Al8SiCN4S2 [No. 38], -4.5% uniaxial strain along [100]
functional: LDA
DOS near E_F (about ±0.4 eV): 0.125 states/eV per atom

Ta3GaC2 (tantalum gallium carbide) [No. 194]
functional: OFR2
DOS near E_F (about ±0.4 eV): 0.224 states/eV per atom

C12H12Br4CuN2 [No. 2], at 2 GPa
functional: r2SCAN+D3(BJ)
DOS near E_F (about ±0.4 eV): 0.082 states/eV per atom

ordered Ta0.5Nb0.5W0.5Mo0.5 [No. 44]
functional: PBEsol
DOS near E_F (about ±0.4 eV): 0.714 states/eV per atom
energy relative to the P4mm ordering: 1.027 meV per atom

intermetallic U2RuGa8 [No. 123], +2.4% uniaxial strain along [001], other dimensions held
functional: PBEsol
remark: not the ground state
DOS near E_F (about ±0.4 eV): 1.198 states/eV per atom
spin polarization ratio near the Fermi energy: 38.68 %
strain-induced change in total energy: 5.063 meV per atom
applied uniaxial stress (σ > 0 for tension): 4.040 GPa

intermetallic CoPd3Au2Sn8 [No. 6]
functional: PBEsol
DOS near E_F (about ±0.4 eV): 0.410 states/eV per atom

Cu3AuAg2Zn8 [Pm], at 5 GPa
functional: r2SCAN
remark: doubtful: the cells may differ in a second way, such as a distortion that only some of them made, so their differences needn't come from the stated change
DOS near E_F (about ±0.4 eV): 0.257 states/eV per atom

La6Bi3PTe2 [No. 12]
functional: LDA
DOS near E_F (about ±0.4 eV): 0.346 states/eV per atom

GeIn4STe6 [P-3m1]
functional: LDA
DOS near E_F (about ±0.4 eV): 0.377 states/eV per atom

ordered InGaSn0.5Ge0.5Se3 [No. 38]
functional: r2SCAN+SOC
DOS near E_F (about ±0.4 eV): 0.345 states/eV per atom

intermetallic Zr2MnRh [No. 71]
functional: PBEsol
DOS near E_F (about ±0.4 eV): 0.644 states/eV per atom
total energy with respect to the P4/mmm configuration with 33% unlike-atom pairs: 39.19 meV per atom

ordered W1.5Mo0.5CuAl5 [No. 123]
functional: PBEsol
remark: doubtful: the average over energy may be far from the value at the Fermi level itself, and can even change the other way
DOS near E_F (about ±0.4 eV): 0.179 states/eV per atom

intermetallic AgIn5 [No. 140]
functional: r2SCAN-L
remark: doubtful
DOS near E_F (about ±0.4 eV): 0.383 states/eV per atom

ZrCoGe (zirconium cobalt germanide) [No. 62], +1% biaxial strain in the (001) plane
functional: HSE06
DOS near E_F (about ±0.4 eV): 0.459 states/eV per atom
strain-induced change in total energy: 2.621 meV per atom
mean in-plane stress σ_∥ (positive = tensile): 2.801 GPa

ordered TiSe1.5Te0.5 [No. 187], -1.2% uniaxial strain along [0001]
functional: rSCAN
DOS near E_F (about ±0.4 eV): 0.557 states/eV per atom

intermetallic ScTiNi [No. 62]
functional: PBEsol
DOS near E_F (about ±0.4 eV): 0.865 states/eV per atom
shear modulus (VRH average): 40.29 GPa
modulus of elasticity (Hill average): 108.2 GPa
ν_VRH: 0.342
longitudinal wave velocity of the polycrystalline aggregate: 5.716 km/s
polycrystalline transverse sound velocity: 2.798 km/s

TaNb2SiC4 [P3m1], P3m1 order with 40% unlike pairs
functional: PBEsol
DOS near E_F (about ±0.4 eV): 0.413 states/eV per atom

Ga6SeTe8 [No. 156], on the lattice of Sb6SeTe8
functional: r2SCAN+rVV10
DOS near E_F (about ±0.4 eV): 0.404 states/eV per atom

intermetallic VWMoPd [No. 99], P4mm order with 29% unlike pairs
functional: SOGGA
DOS near E_F (about ±0.4 eV): 0.706 states/eV per atom

Sc8AlInBi2N4 [Imm2], +3% biaxial strain in the (001) plane
functional: r2SCAN
DOS near E_F (about ±0.4 eV): 0.478 states/eV per atom
strain-induced change in total energy: 18.89 meV per atom
mean in-plane stress σ_∥ (positive = tensile): 5.743 GPa

C10H6Cl2AuI4N2 [No. 2], -3% biaxial strain in the (001) plane
functional: HSE06+D3(BJ)
DOS near E_F (about ±0.4 eV): 0.112 states/eV per atom
strain-induced change in total energy: 1.535 meV per atom
mean in-plane stress σ_∥ (positive = tensile): -0.486 GPa

intermetallic PbPd6Bi [No. 38]
functional: r2SCAN
DOS near E_F (about ±0.4 eV): 0.425 states/eV per atom
energy relative to the P4/mmm ordering: -0.538 meV per atom

ordered Pt3Al0.5In0.5 [No. 123], P4/mmm order with 67% unlike pairs
functional: LAK
DOS near E_F (about ±0.4 eV): 0.617 states/eV per atom

In3B3PSb5 [No. 25]
functional: r2SCAN
DOS near E_F (about ±0.4 eV): 0.304 states/eV per atom

BaTa4C6 (barium tantalum carbide) [No. 123], +2% uniaxial strain along [110]
functional: HSE06
DOS near E_F (about ±0.4 eV): 0.346 states/eV per atom

intermetallic ScTiCu4In2 [No. 107]
functional: PBEsol
DOS near E_F (about ±0.4 eV): 0.658 states/eV per atom
total energy with respect to the P4/mmm configuration with 100% unlike-atom pairs: 139.9 meV per atom

URh2Ge2 [I4/mmm], +0.8% uniaxial strain along [100]
functional: PBEsol
DOS near E_F (about ±0.4 eV): 1.602 states/eV per atom
maximum spin magnetic moment on a single atom: 1.955 Bohr magnetons
strain-induced change in total energy: 0.315 meV per atom
applied uniaxial stress (σ > 0 for tension): 0.839 GPa

Re3Pt12Cu [P4/mmm], +4.5% shear strain between [001] and [100]
functional: HSE06
DOS near E_F (about ±0.4 eV): 0.844 states/eV per atom
strain-induced change in total energy: 12.00 meV per atom
τ_shear: 5.747 GPa

GaB5P6 [No. 156], +3% biaxial strain in the (10-10) plane, other dimensions held
functional: PBEsol
DOS near E_F (about ±0.4 eV): 0.106 states/eV per atom
strain-induced change in total energy: 24.85 meV per atom
mean in-plane stress σ_∥ (positive = tensile): 10.03 GPa

intermetallic Cu5Rh7 [No. 156]
functional: PBEsol
DOS near E_F (about ±0.4 eV): 1.193 states/eV per atom

LaCe2Fe3Ge9 (lanthanum cerium iron germanide) [No. 42], +1% biaxial strain in the (001) plane
functional: PBEsol
DOS near E_F (about ±0.4 eV): 1.413 states/eV per atom
strain-induced change in total energy: 2.239 meV per atom
mean in-plane stress σ_∥ (positive = tensile): 1.904 GPa

Hf3TaAl2C2 [P-3m1]
functional: r2SCAN
DOS near E_F (about ±0.4 eV): 0.303 states/eV per atom